Computed values

Calculations on hexagonal AlCTi₂ [P6₃/mmc] (Mₙ₊₁AXₙ structure, (10-10) plane sheared along [-12-10], remaining stresses relaxed to zero) with DFT (r2SCAN) yield a shear modulus (at small strain) of 130 GPa.
With r²SCAN on HSE06 geometries, we obtain for a germanium vacancy next to hydrogen at an interstitial site in alpha-quartz GeO₂ [P3₁21] (charge 0, spin 1/2, about C1 symmetry, nucleus: Ge with 4 O at 1.73 to 1.78 Å, 1.78 Å from the atom with the most spin) (remark: the isotropic part lacks core polarization) an isotropic ⁷³Ge hyperfine coupling a of 24.8 MHz and an axial ⁷³Ge hyperfine coupling b (A∥ = a + 2b) of 0.51 MHz.
Calculations on H* release from Mo((CH₃)₃CN)2(N(CH₃)₂)2* to form Mo((CH₃)₃CN)2(CH₃NCH₂)(N(CH₃)₂)* on Mo(110) bearing a coadsorbed B layer of 24.0 atoms per nm² (cell cross-section 1.75 nm^2) with harmonic transition-state theory on RPBE//rev-vdW-DF2 (remark: the search may have missed a lower arrangement of the layer; the products may have a lower form, or attract) yield a log10 of the backward rate constant in s⁻¹ (300 °C, per site at unit coverages) of 9.1.
Calculations on an ordered monolayer of the phosphonic acid C12H24F3O3P (R-PO(OH)2 → RPO3H* + ½ H2, R = 12,12,12-trifluorododecyl) on bare Pt(111) with rev-vdW-DF2 (remark: not checked against measurements; a small difference, which magnifies errors; at one density or more, includes a rearrangement of the surface) yield a reaction energy per added molecule (on going from 4.28 to 5.00 per nm², negative if favourable) of -1.3 eV.
Calculations on gaseous CoCp(OH2) (name: aqua(cyclopentadienyl)cobalt) with binary-encounter-Bethe (BEB) theory on G0W0 levels//ωB97X-D3(BJ) (remark: not checked against measurements) yield an electron-impact ionization rate coefficient (Maxwellian electrons, kT = 2 eV) of 1.9e-15 m³/s, an electron-impact ionization rate coefficient (Maxwellian electrons, kT = 3 eV) of 8.9e-15 m³/s, an electron-impact ionization rate coefficient (Maxwellian electrons, kT = 5 eV) of 3.9e-14 m³/s and an electron-impact ionization rate coefficient (Maxwellian electrons, kT = 10 eV) of 1.6e-13 m³/s.
Calculations on P on In's site next to P on In's site in zinc-blende InP [F-43m] (charge -1, spin 1/2, about C1 symmetry, nucleus: P with 2 P at 2.23 to 2.24 Å, part of the defect and with the most spin) with hybrid DFT (HSE06) (remark: this charge is never the stable one; the isotropic part lacks core polarization) yield an isotropic ³¹P hyperfine coupling a of 584 MHz and an axial ³¹P hyperfine coupling b (A∥ = a + 2b) of 142 MHz.
With DD-PBE0 on HSE06 geometries, we obtain for magnesium replacing gallium next to magnesium replacing gallium in zinc-blende GaP (charge -1, spin 1/2, about C2v symmetry, nucleus: Ga with 4 P at 2.31 to 2.37 Å, 2.31 Å from the atom with the most spin, mean of 2 alike) (remark: probably depends on the cell's size) a net spin on the atom (in its Voronoi cell) of 0.001 electrons.
With B3LYP-D4/C-PCM, we obtain for the second intermediate in the aqueous cleavage of the Si-Ge bond of Si(GeH3)(SiH3)(OH)-GeH3 (a cluster model of SiGe) by HF2⁻ (3 further explicit waters, etchant at 1 mol/L, associative path; at this point: with the bond broken and a new group on the center) a Si-Ge distance (bond to the leaving group) of 3.380 Å, a Si-F distance (new bond) of 1.667 Å and an angle between the new bond and the bond to the leaving group of 175 degrees.
Calculations on Rh on Ti's site in tetragonal SrTiO3 [I4/mcm] (charge -1, atom: Ti with 6 O at 1.89 to 1.98 Å, 3.9 Å from the defect) with DFT (r2SCAN) yield a Bader charge of Ti (ground state) of 2.27 e and a change in the Bader charge of Ti (from the perfect crystal) of -0.02 e.
Calculations on an additional C atom in a-Ta₇₅Si₂₅ (mean across supercells) with DFT (r2SCAN) (remark: not checked against measurements; the glass itself settled at a site, which makes this unsure; a most stable site has a host atom moved to another place, and a lower one may have been missed; a learned potential made the glass) yield a zero-point correction to the activation energy of diffusion of -0.03 eV.
With DFT-PBEsol, we obtain for S diffusion in bulk Ir (remark: the same calculation in r2SCAN missed its lab check) a migration barrier of the pair of substitutional S and a vacancy on Ir sites of 1.97 eV.
Calculations on an additional S atom in a-Ti₃₅Al₁₅N₅₀ (in one cell, at the highest saddle of the easiest endless path, with nearby atoms Al 2.25, Al 2.33, Ti 2.34, Ti 2.58, Ti 2.79 Å away) with DFT (r2SCAN) (remark: a learned potential made the glass; no mode is imaginary here, as the unstable one also moves the host) yield a vibrational frequency of S in the fixed host (lowest of three modes) of 253 cm⁻¹, a vibrational frequency of S in the fixed host (middle of three modes) of 307 cm⁻¹ and a vibrational frequency of S in the fixed host (highest of three modes) of 386 cm⁻¹.
Calculations on C on O's site near the interface of amorphous Al2O3 on β-Ga2O3(-201) (0.8 Å inside β-phase Ga₂O₃ from interface #1) with TASK (remark: one site in one model; a metastable level in HSE06; includes a wider rearrangement of the stack; the same calculation in HSE06 missed its lab check) yield a transition level above valence band of β-Ga2O3 (+5/+4) of 0.97 eV, a transition level above valence band of β-Ga2O3 (+4/+3) of 3.33 eV, a transition level above valence band of β-Ga2O3 (+3/+2) of 2.43 eV and a transition level above valence band of β-Ga2O3 (+2/+1) of 1.52 eV.
Calculations on Si₂Cl₆* → SiCl₂SiCl₃* + Cl* on the Ni-terminated (100) surface of δ-Ni₂Si (b < a < c setting) with 1.9 PF₃/nm² preadsorbed (cell cross-section 1.05 nm^2) with harmonic transition-state theory on RPBE//rev-vdW-DF2 (remark: any barrier to entering the layer is left out; may be too fast, as any rise to the separated fragments isn't counted) yield a log10 of the reaction probability per collision from the gas (300 °C, if the layer doesn't block it) of -18.8.
Calculations on a regular Si-Si bond near the interface of SiO2 on Si(001) (model 2) (1.9 Å into the Si from interface 1, total charge 0, reaction: Si-Si + HF → Si-F + H-Si) with DFT (r2SCAN) (remark: one path at one site in one model; an end point may not be fully relaxed; not checked against measurements) yield a reverse barrier of 2.38 eV.
Calculations on the reaction Si-O + HCl → Si-Cl + H-O of one molecule with one Si-O bond in Si₄₀O₇₀ model of amorphous SiOₓ with x = 1.75 (at one 1.64 Å bond picked for a low product, with the attacked Si bonded to 3 O and 1 Si, and the leaving O to 2 Si at an angle of 139° to the bond) with r²SCAN+rVV10 (remark: this method missed its lab check on reaction energies; the glass is a bond-switching model) yield a free energy of reaction (each gas at 1 bar, 25 °C) of 0.21 eV, a free energy of reaction (each gas at 1 bar, 400 °C) of 0.77 eV and a free energy of reaction (each gas at 1 bar, 900 °C) of 1.48 eV.